DFT results

Calculations on MoO2Cl2 adsorbed on bare Ag(111) (coverage 0.87 per nm², intact) with rev-vdW-DF2 (remark: the same calculation in r2SCAN+rVV10 missed its lab check) yield an adsorption energy (negative if bound) of -0.52 eV.
With r2SCAN meta-GGA, we obtain for a Zn atom (bonded to 4 O at 1.89 to 2.04 Å) in amorphous ternary oxide containing indium and zinc in a mole ratio of 2 to 1 (non-defective cell, melt-quench realization 5) (remark: such values missed their lab check; a learned potential made the glass) a nuclear quadrupole coupling constant C_Q of ⁶⁷Zn of 43.8 MHz and a ηQ of 0.53.
With DFT (PBEsol), we obtain for diffusion of the Si self-interstitial along the (113) twin boundary in C54 TiSi2 (lattice parameters labelled so that a < b < c) (remark: not checked against measurements) a migration energy along [1-10] of 0.57 eV, an in-plane migration barrier perpendicular to [1-10] of 0.91 eV, an excess migration barrier over bulk for the easiest direction of 0.47 eV and a migration barrier in the easiest direction minus the bulk's, plus the segregation energy of -1.37 eV.
Calculations on vanadium on Mo's site beside O on Te's site in free-standing monolayer 2H-MoTe2 with rev-vdW-DF2 (remark: not checked against measurements) yield a complex binding energy (neutral pair from neutral constituents, positive means attraction) of 0.23 eV.
Calculations on an O atom (bonded to 4 In at 2.08 to 2.21 Å) in a-In2O3 (non-defective cell, melt-quench realization 7) with HSE06 on r2SCAN geometries (remark: such values missed their lab check; a learned potential made the glass) yield a ¹⁷O quadrupole coupling constant (C_Q) of -2.25 MHz.
Calculations on a Zn atom (bonded to 3 O; to 4 O without the defect; 1.71 Å from the defect) at an O vacancy with one H 3.0 Å away (charge -1; as H on metal; the missing O was bonded to 1 In and 2 Zn; the metals nearest to the vacant site are In at 1.5 Å, Zn at 1.7 Å, Zn at 2.6 Å, Ga at 3.1 Å and Zn at 3.1 Å) in amorphous indium gallium zinc oxide with an atomic ratio of In:Ga:Zn = 1:1:4 with r2SCAN meta-GGA (remark: such values missed their lab check; a learned potential made the glass; metals trap two of the electrons, and in HSE06 such forms are almost never as stable as charge +1) yield a nuclear quadrupole coupling constant C_Q of ⁶⁷Zn of 13.7 MHz and a ηQ of 0.74.
Calculations on a titanium-on-indium substitution in indium mononitride (net charge +1 e) with HSE06 hybrid DFT (remark: from a small supercell, whose images affect the defect strongly) yield a Ti self-force constant along the softest principal axis of 22.4 eV/Å², a middle eigenvalue of the on-site force-constant matrix of Ti of 23.2 eV/Å² and an on-site spring constant k_max of titanium in the direction of greatest stiffness of 23.2 eV/Å².
Calculations on a missing lanthanum atom paired with a silicon-on-lanthanum substitution in hexagonal lanthanum sesquioxide (P-3m1) (charge -2, C1 but nearly Cs symmetry, local vibrational mode: the 3rd highest of 5) with r2SCAN meta-GGA (remark: its lab check passed, but had no case like this) yield an isotopic shift Δν in the harmonic approximation (³⁰Si relative to ²⁸Si at the Si atom of the defect) of -12.2 1/cm.
Calculations on the reaction Ge-Ge + H2O → Ge-OH + H-Ge of one molecule with one Ge-Ge bond in GeSe (amorphous) (at one 2.59 Å Ge–Ge bond chosen for both a low-energy transition state and a low-energy product, with the attacked Ge bonded to 2 Se and 1 Ge and the leaving Ge bonded to 3 Se and 1 Ge at 107°, 116° and 122° to the bond) with r2SCAN on r2SCAN+rVV10 geometries (remark: the same calculation in r2SCAN+rVV10 missed its lab check on reaction energies; a learned potential made the glass) yield an overall reaction energy from the free gas molecule and guest-free glass to the product (negative if downhill) of 0.30 eV.
With ωB97X-D3(BJ), we obtain for gas-phase ligand exchange between SiH2ClCH3 and BH3 to form SiH3Cl and BH2CH3 an entropy of activation at 298 K and 1 bar (singlet pathway, from separated reactants) of -158.2 J/(mol K) and a zero-point energy of the singlet transition state relative to the separated reactants of 19.3 kJ/mol.
With HSE06 on r2SCAN geometries, we obtain for an O atom (bonded to 2 In and 1 Ga at 1.86 to 2.14 Å) in amorphous In-Ga oxide (In:Ga = 1:2) (defect-free, quenched sample 8) (remark: such values missed their lab check; a learned potential made the glass) a ¹⁷O quadrupole coupling constant (C_Q) of 6.40 MHz.
With r2SCAN on HSE06 geometries, we obtain for Sc on Si's site next to interstitial O in 4H-SiC (P63mc) (4H polytype, charge 0, spin 1/2, on the quasi-cubic site of Si, about Cs symmetry) a total carbon spin population of 0.80 electrons, a total oxygen spin population of 0.08 electrons, a total scandium spin population of 0.07 electrons and a total silicon spin population of 0.05 electrons.
Calculations on outward migration of oxygen at Ru(10-11) (O coverage 10.6 nm⁻² (7 per cell), least strongly bound atom, lowest-energy site at depth 2.15–4.3 Å → lowest-energy subsurface site at depth ≤ 2.15 Å, others stay on the surface) with r2SCAN+rVV10 on rescaled rev-vdW-DF2 geometries (remark: not checked against measurements) yield an energy barrier for the entire pathway, neglecting zero-point vibrational energy of 1.58 eV.
With r2SCAN on HSE06 geometries, we obtain for a carbon-on-aluminum substitution paired with a carbon-on-aluminum substitution in sapphire (aluminum(III) oxide) (charge +3, spin 1/2, about C1 symmetry, nucleus: O with 3 Al at 1.80 to 1.84 Å, 2.63 Å from the atom with the most spin) a ¹⁷O quadrupolar coupling constant CQ of 3.62 MHz and a site spin magnetisation (Voronoi-cell integration) of 0.042 electrons.
Calculations on the gas-phase protolysis Ru(C2H5)Cp(CO)2 + CH3SH → Ru(CH3S)Cp(CO)2 + C2H6 with transition-state theory with Eckart tunneling on PW6B95-D3(BJ)//ωB97X-D3(BJ) (remark: the same calculation in ωB97M-V missed its lab check on rates) yield a base-10 logarithm of the limiting high-pressure rate constant k∞ in cm³ molecule⁻¹ s⁻¹ at 100 °C of -40.2, a base-10 logarithm of the limiting high-pressure rate constant k∞ in cm³ molecule⁻¹ s⁻¹ at 200 °C of -34.8, a base-10 logarithm of the limiting high-pressure rate constant k∞ in cm³ molecule⁻¹ s⁻¹ at 300 °C of -31.3 and a base-10 logarithm of the limiting high-pressure rate constant k∞ in cm³ molecule⁻¹ s⁻¹ at 400 °C of -28.8.
With RPBE//rev-vdW-DF2, we obtain for Rh(Me-amd)(CO)2(ads) → Rh(CH3NC(CH3)NCH2)(CO)2(ads) + H(ads) on the Rh(111) surface precovered with 7.6 CO per nm² (1.57 nm² cell, Me-amd: N,N'-dimethylacetamidinate) (remark: the top lies below the separated reactants or products) a change in apparent activation energy relative to the clean surface, both measured from the gas phase of 1.80 eV.
With ωB97M-V/SMD//B3LYP-D4, we obtain for H3O⁺-mediated Nb–O bond hydrolysis in NbO(OH)2–ONbO(OH)2 (Nb2O5 cluster model) in aqueous solution (3 extra explicit H2O, [etchant] = 1 M, hydrolysis pathway) (remark: this method missed its lab check; includes the metal's uptake of water; the metal may hold too few waters; forms with a further bridge, which can be much lower, were left out) a ΔE_elec of the reactant complex vs. separated reactants of -117.6 kJ/mol, an electronic activation energy ΔE‡ for breaking the Nb–O bond, referenced to infinitely separated reactants of -77.6 kJ/mol and an electronic energy of the post-reaction complex with respect to the separated reactants of -81.8 kJ/mol.
With r2SCAN meta-GGA, we obtain for an O atom (bonded to 3 Ga at 1.84 to 2.27 Å) in amorphous In-Ga oxide (In:Ga = 1:1) (defect-free, quenched sample 7) (remark: such values missed their lab check; a learned potential made the glass) a ¹⁷O quadrupole coupling constant (C_Q) of 4.49 MHz and a ηQ of 0.24.
With harmonic transition-state theory on r2SCAN+rVV10//rev-vdW-DF2, we obtain for the reaction Ru(dmbd)(CO)* → Ru(CO)* + dmbd* on Al/Ru-terminated RuAl(110) (dmbd: 2,3-dimethylbutadiene) (remark: the same calculation in rev-vdW-DF2 missed its lab check on barriers; close to its periodic image, so may depend on the cell's size; the slab's lower magnetic state isn't used) a log10(k1/s⁻¹), forward step, T = 200 °C of 0.6, a log10(k1/s⁻¹), forward step, T = 300 °C of 2.7, a log10(k1/s⁻¹), forward step, T = 400 °C of 4.2 and a log10 of the backward rate constant in site⁻¹ s⁻¹ at 300 °C and unit coverages of 8.8.
Calculations on a beryllium-on-gallium substitution in gallium monophosphide (charge -1, Td symmetry, local vibrational mode: the 2nd highest of 3, mostly of atoms other than the defect's Be, in a phonon gap) with r2SCAN meta-GGA yield a kinetic energy fraction of the mode localised on the largest contributor of the 4 P neighbours at 2.22 Å from the defect Be of 0.17, a mode KE fraction on one P at 2.22 Å from defect Be (2nd highest of 4 values) of 0.13, a squared amplitude of the normalised mass-weighted eigenvector on a P atom 2.22 Å from the defect Be, 3rd largest of 4 such values of 0.12 and a squared amplitude of the normalized mass-weighted eigenvector on a P atom 2.22 Å from the defect Be, 4th largest of 4 such values of 0.09.
Calculations on F on O's site in amorphous In-Zn oxide (In:Zn = 1:5) (mean over sites) with HSE06 (relaxed in HSE06) (remark: a learned potential made the glass; not checked against measurements; the sites that gave a value needn't be typical; some of the neutral vacancies are shallow in r2SCAN, and may ionise in a larger cell) yield a Fermi level, counted upwards from the conduction band minimum, at which the ion takes two electrons and parts into a neutral O vacancy and a distant ion (charge +1) of 0.81 eV.
With r2SCAN meta-GGA, we obtain for an In atom (bonded to 5 O at 2.08 to 2.22 Å) in amorphous indium gallium zinc oxide with an atomic ratio of In:Ga:Zn = 2:1:2 (non-defective cell, melt-quench realization 5) (remark: such values missed their lab check, which had only other elements; a learned potential made the glass) an indium-115 quadrupolar coupling C_Q of 172 MHz and a ηQ of 0.35.
Calculations on a surface O atom (bonded to Si, and to Sb of the adsorbate; 0.3 Å below the adsorbate-free surface's top heavy atom) beside the adsorbed product of the step O-Sb(OEt)2* + H2O → O-Sb(OH)(OEt)* + EtOH (earlier: Sb(OEt)3 binds at O-H and loses OEt as EtOH) on (101)-oriented α-cristobalite SiO2 with a single-silanol surface concentration of 4.9 × 10¹⁴ cm⁻² (coverage 0.61 × 10¹⁴ cm⁻²) with PBEsol ΔSCF on r2SCAN+rVV10 geometries (remark: its lab check passed, but had no case like this; the product may have lower forms; less sure, as electrons probably drifted into a level that the hole pulls down) yield an O 1s core ionization energy (relative to the vacuum level of the surface with no adsorbate, calibrated using one experimental peak) of 537.33 eV and a binding energy offset of the oxygen 1s photoemission peak from the substrate's own peak of -0.61 eV.
With r2SCAN meta-GGA, we obtain for oxygen vacancy (V_O) close to the interface between amorphous HfO2 and amorphous SiO2 (within non-crystalline HfO2, 2.0 Å from interface no. 1) (remark: one site in one model; the defect moves or rebonds away from this site; a lower structure may be missing; the same calculation in HSE06 missed its lab check) a (+2/0) charge transition level above the VBM of amorphous HfO2 of 3.28 eV.